Formula, Space group, System, expt., Functional, Remark, Result
triclinic CH7Ga3O, P-1, -, -, r2SCAN+D3(BJ), -, harmonic mean of the directional hole effective masses 0.930 m_e; Hill shear modulus 2.59 GPa; E_Hill 6.64 GPa; Poisson's ratio (Voigt–Reuss–Hill average) 0.284
monoclinic Si, C2/m, +1.2% biaxial strain parallel to (010), unstrained Si (phase not stated): hole mass 0.16 m_e (smallest effective mass), WC, -, harmonic mean of the directional hole effective masses 0.245 m_e
triclinic C14H12Cl6Si2, P-1, +1.5% biaxial strain parallel to (001), -, HSE06+D3, doubtful, harmonic mean of the directional hole effective masses 4.939 m_e
Rb2PbBr2I2, I4/mmm, -, -, LDA (VWN), -, harmonic mean of the directional hole effective masses 0.335 m_e
orthorhombic ZnHgMgTe3, Imm2, +1.8% [010]/[001] shear strain, -, TPSS, -, harmonic mean of the directional hole effective masses 0.210 m_e
monoclinic PdRb2SSe, Cm, -, -, r2SCAN, doubtful, harmonic mean of the directional hole effective masses 1.215 m_e
cubic Ta3Ba4NaO12, Im-3m, +3% [110]/[001] shear strain, -, HSE06, doubtful: the result may have an error that comes from the set-up or the analysis, harmonic mean of the directional hole effective masses 0.984 m_e
triclinic C6H8O4, P1, -, -, SCAN+rVV10, -, harmonic mean of the directional hole effective masses 4.840 m_e
C10H8N2, P21/c, +3% uniaxial strain along [001], -, rVV10, doubtful, harmonic mean of the directional hole effective masses 3.524 m_e
tetragonal NbTlNa2O4, I-42m, "+2% biaxial strain in (110), no Poisson relaxation", -, mBJ, -, harmonic mean of the directional hole effective masses 2.401 m_e
monoclinic C8H10N2, P21/c, P = 6 GPa, -, non-SCC DFTB+LJ (tight binding), -, harmonic mean of the directional hole effective masses 2.616 m_e
C16H11N3, P-1, at 3 GPa, -, r2SCAN, -, harmonic mean of the directional hole effective masses 1.659 m_e
Ca2ZrSnS6, P21/c, +0.8% biaxial strain in the (001) plane, -, PBEsol, -, harmonic mean of the directional hole effective masses 0.543 m_e; strain-induced change in total energy 1.063 meV per atom; average in-plane stress (tensile positive) 1.052 GPa
triclinic V2Mg2O7, -, -3% biaxial strain parallel to (001), -, r2SCAN+D3(BJ), doubtful, harmonic mean of the directional hole effective masses 3.933 m_e
tetragonal In2AgAsS2, I-4m2, -, -, r2SCAN, doubtful: the gap is so narrow that the bands may be inverted, harmonic mean of the directional hole effective masses 0.125 m_e
monoclinic Hf2K2O5, C2/m, -, -, r2SCAN, doubtful, harmonic mean of the directional hole effective masses 2.624 m_e